Computed values

HSE06 on r2SCAN+rVV10 geometries gives Ba-doped tetragonal (P42/nmc) HfO2 with Ba on 3.12% of cation sites and compensating vacancies on 1.56% of O sites (polar-phase (111) in-plane lattice, ε∥ = +1%, this phase in its lowest-energy epitaxial orientation, single quasirandom Hf31BaO63 supercell) (remark: the same calculation in r2SCAN+rVV10 missed its lab check; the tetragonal cell is distorted, and is tetragonal only on average) an energy difference from the polar Pca2_1 film, E − E_film(Pca2_1) of 45.8 meV per formula unit.
r2SCAN predicts that orthorhombic antipolar Hf0.5Zr0.5O2 (space group No. 61, Pbca) containing aluminum on 6.25% of its cation sites and charge-balancing oxygen vacancies on 1.56% of its O sites (polar-phase (111) in-plane lattice, ε∥ = -1%, this phase in its lowest-energy epitaxial orientation, single quasirandom Hf15Zr15Al2O63 supercell) (remark: not checked against measurements) has an energy difference from the polar Pca2_1 film, E − E_film(Pca2_1) of 4.6 meV per formula unit.
HSE06 on r2SCAN+rVV10 geometries gives orthorhombic antipolar ZrO2 (space group No. 61, Pbca) containing magnesium on 3.12% of its cation sites and charge-balancing oxygen vacancies on 1.56% of its O sites (polar-phase (111) in-plane lattice, ε∥ = +1%, this phase in its lowest-energy epitaxial orientation, single quasirandom Zr31MgO63 supercell) (remark: not checked against measurements) an energy difference from the polar Pca2_1 film, E − E_film(Pca2_1) of 2.9 meV per formula unit.
PBEsol predicts that P21/c Hf0.5Zr0.5O2 with 6.25% of the cations replaced by Ti (polar-phase (111) in-plane lattice, ε∥ = +2%, this phase in its lowest-energy epitaxial orientation, single quasirandom Hf15Zr15Ti2O64 supercell) (remark: not checked against measurements) has an energy difference from the polar Pca2_1 film, E − E_film(Pca2_1) of -21.1 meV per formula unit.
PBEsol predicts that tetragonal (P42/nmc) ZrO2 with Ce on 6.25% of the cation sites (clamped to the polar phase's (111) plane at -1% biaxial strain, in its own lowest orientation, one quasi-random Zr30Ce2O64 cell) (remark: the same calculation in r2SCAN+rVV10 missed its lab check) has an energy difference from the polar Pca2_1 film, E − E_film(Pca2_1) of 10.7 meV per formula unit.
LDA gives P21/c HfO2 with 6.25% of the cations replaced by Si (polar-phase (001) in-plane lattice, ε∥ = -1%, this phase in its lowest-energy epitaxial orientation, single quasirandom Hf30Si2O64 supercell) (remark: not checked against measurements; the monoclinic phase is strongly distorted) an energy difference from the polar Pca2_1 film, E − E_film(Pca2_1) of -20.1 meV per formula unit.
r2SCAN+rVV10 predicts that Y-doped tetragonal (P42/nmc) Hf0.5Zr0.5O2 with Y on 6.25% of cation sites and compensating vacancies on 1.56% of O sites (polar-phase (111) in-plane lattice, ε∥ = +3%, this phase in its lowest-energy epitaxial orientation, single quasirandom Hf15Zr15Y2O63 supercell) (remark: this method missed its lab check; the tetragonal cell is distorted, and is tetragonal only on average) has an energy difference from the polar Pca2_1 film, E − E_film(Pca2_1) of -12.4 meV per formula unit.
r2SCAN+rVV10 predicts that polar orthorhombic HfO2 with Ce substituting for 6.25% of the cations (polar-phase (111) in-plane lattice, ε∥ = +1%, this phase in its lowest-energy epitaxial orientation, single quasirandom Hf30Ce2O64 supercell) (remark: not checked against measurements) has an energy difference from the polar Pca2_1 film, E − E_film(Pca2_1) of 0.0 meV per formula unit.
PBEsol predicts that orthorhombic antipolar Hf0.5Zr0.5O2 (space group No. 61, Pbca) containing gadolinium on 6.25% of its cation sites and charge-balancing oxygen vacancies on 1.56% of its O sites (polar-phase (001) in-plane lattice, ε∥ = -2%, this phase in its lowest-energy epitaxial orientation, single quasirandom Hf15Zr15Gd2O63 supercell) (remark: not checked against measurements) has an energy difference from the polar Pca2_1 film, E − E_film(Pca2_1) of -38.5 meV per formula unit.
r2SCAN predicts that ZrO2 + 6.25 at.% Ti (cation basis), orthorhombic Pbca, antipolar (polar-phase (111) in-plane lattice, ε∥ = -3%, this phase in its lowest-energy epitaxial orientation, single quasirandom Zr30Ti2O64 supercell) (remark: not checked against measurements) has an energy difference from the polar Pca2_1 film, E − E_film(Pca2_1) of -21.5 meV per formula unit.
LDA predicts that Ca-doped polar orthorhombic Hf0.5Zr0.5O2 (Pca2₁) with Ca on 3.12% of cation sites and charge-compensating vacancies on 1.56% of O sites (polar-phase (001) in-plane lattice, ε∥ = +1%, this phase in its lowest-energy epitaxial orientation, single quasirandom Zr16Hf15CaO63 supercell) (remark: not checked against measurements) has an energy difference from the polar Pca2_1 film, E − E_film(Pca2_1) of -5.3 meV per formula unit.
HSE06 on r2SCAN+rVV10 geometries gives Sc-doped polar orthorhombic ZrO2 (Pca2₁) with Sc on 6.25% of cation sites and charge-compensating vacancies on 1.56% of O sites (polar-phase (001) in-plane lattice, ε∥ = 0%, this phase in its lowest-energy epitaxial orientation, single quasirandom Zr30Sc2O63 supercell) (remark: not checked against measurements) an energy difference from the polar Pca2_1 film, E − E_film(Pca2_1) of 0.0 meV per formula unit.
PBEsol predicts that antipolar orthorhombic (Pbca) ZrO2 with Ba on 3.12% of the cation sites and compensating vacancies on 1.56% of the O sites (clamped to the polar phase's (111) plane at +3% biaxial strain, in its own lowest orientation, one quasi-random Zr31BaO63 cell) (remark: not checked against measurements) has an energy difference from the polar Pca2_1 film, E − E_film(Pca2_1) of 5.9 meV per formula unit.
r2SCAN+rVV10 gives Al-doped tetragonal (P42/nmc) HfO2 with Al on 6.25% of cation sites and compensating vacancies on 1.56% of O sites (polar-phase (111) in-plane lattice, ε∥ = -1%, this phase in its lowest-energy epitaxial orientation, single quasirandom Hf30Al2O63 supercell) (remark: this method missed its lab check; the tetragonal cell is distorted, and is tetragonal only on average) an energy difference from the polar Pca2_1 film, E − E_film(Pca2_1) of 12.7 meV per formula unit.
HSE06 on r2SCAN+rVV10 geometries gives orthorhombic antipolar Hf0.5Zr0.5O2 (space group No. 61, Pbca) containing scandium on 6.25% of its cation sites and charge-balancing oxygen vacancies on 1.56% of its O sites (polar-phase (001) in-plane lattice, ε∥ = +3%, this phase in its lowest-energy epitaxial orientation, single quasirandom Hf15Zr15Sc2O63 supercell) (remark: not checked against measurements) an energy difference from the polar Pca2_1 film, E − E_film(Pca2_1) of -14.9 meV per formula unit.
LDA gives the antipolar Pbca phase of Hf0.5Zr0.5O2 (polar-phase (111) in-plane lattice, ε∥ = 0%, this phase in its lowest-energy epitaxial orientation, single quasirandom Hf16Zr16O64 supercell) (remark: not checked against measurements) an energy difference from the polar Pca2_1 film, E − E_film(Pca2_1) of -15.3 meV per formula unit.
LDA predicts that the antipolar Pbca phase of HfO2 (in-plane cell vectors of the polar phase's (111) plane scaled by +1% biaxial strain, own orientation of lowest energy) (remark: not checked against measurements) has an energy difference from the polar Pca2_1 film, E − E_film(Pca2_1) of -14.3 meV per formula unit.
PBEsol gives monoclinic (P21/c) Hf0.5Zr0.5O2 with Ga on 6.25% of the cation sites and compensating vacancies on 1.56% of the O sites (clamped to the polar phase's (001) plane at 0% biaxial strain, in its own lowest orientation, one quasi-random Hf15Zr15Ga2O63 cell) (remark: not checked against measurements) an energy difference from the polar Pca2_1 film, E − E_film(Pca2_1) of -41.8 meV per formula unit.
r2SCAN predicts that Mg-doped m-HfO2 (P21/c), 3.12 cat% Mg, with 1.56% compensating O vacancies (polar-phase (111) in-plane lattice, ε∥ = +2%, this phase in its lowest-energy epitaxial orientation, single quasirandom Hf31MgO63 supercell) (remark: not checked against measurements) has an energy difference from the polar Pca2_1 film, E − E_film(Pca2_1) of -17.4 meV per formula unit.
PBEsol gives tetragonal (P42/nmc) ZrO2 with Ca on 3.12% of the cation sites and compensating vacancies on 1.56% of the O sites (clamped to the polar phase's (001) plane at -2% biaxial strain, in its own lowest orientation, one quasi-random Zr31CaO63 cell) (remark: the same calculation in r2SCAN+rVV10 missed its lab check) an energy difference from the polar Pca2_1 film, E − E_film(Pca2_1) of 4.0 meV per formula unit.
LDA predicts that tetragonal ZrO2:Ge (P42/nmc, Ge at 6.25% of cations) (polar-phase (111) in-plane lattice, ε∥ = +1%, this phase in its lowest-energy epitaxial orientation, single quasirandom Zr30Ge2O64 supercell) (remark: the same calculation in r2SCAN+rVV10 missed its lab check) has an energy difference from the polar Pca2_1 film, E − E_film(Pca2_1) of -24.1 meV per formula unit.
r2SCAN predicts that tetragonal Hf0.5Zr0.5O2:Ce (P42/nmc, Ce at 6.25% of cations) (polar-phase (001) in-plane lattice, ε∥ = -2%, this phase in its lowest-energy epitaxial orientation, single quasirandom Hf15Zr15Ce2O64 supercell) (remark: the same calculation in r2SCAN+rVV10 missed its lab check) has an energy difference from the polar Pca2_1 film, E − E_film(Pca2_1) of 38.5 meV per formula unit.